DFT results

compound; symmetry; functional; result
InIrTb4; F-43m, No. 216; r2SCAN meta-GGA; "plasma energy 1.52 eV; rms Fermi velocity ⟨v_F²⟩^(1/2) 1.94 ×10⁵ m/s; figure of merit ρ0λ 45.3 ×10⁻¹⁶ Ω m²"
Ba4Ga3Rh; Pmm2, No. 25; r2SCAN meta-GGA; "plasma energy 2.06 eV; rms Fermi velocity ⟨v_F²⟩^(1/2) 2.69 ×10⁵ m/s; figure of merit ρ0λ 34.4 ×10⁻¹⁶ Ω m²; minimum plasma energy ħω_p 1.37 eV; max. plasma freq. 2.57 eV; product of resistivity and electron mean free path along the most favourable axis 25.6 ×10⁻¹⁶ Ω m²"
Al2GaIr2NiZr3; Amm2, No. 38; r2SCAN meta-GGA; "plasma energy 3.58 eV; rms Fermi velocity ⟨v_F²⟩^(1/2) 4.49 ×10⁵ m/s; figure of merit ρ0λ 18.9 ×10⁻¹⁶ Ω m²; minimum plasma energy ħω_p 1.67 eV; max. plasma freq. 5.70 eV; product of resistivity and electron mean free path along the most favourable axis 7.89 ×10⁻¹⁶ Ω m²"
B3HfZr; Cmcm, No. 63; r2SCAN meta-GGA; "plasma energy 4.10 eV; rms Fermi velocity ⟨v_F²⟩^(1/2) 5.83 ×10⁵ m/s; figure of merit ρ0λ 17.5 ×10⁻¹⁶ Ω m²; minimum plasma energy ħω_p 3.62 eV; max. plasma freq. 4.82 eV; product of resistivity and electron mean free path along the most favourable axis 12.2 ×10⁻¹⁶ Ω m²"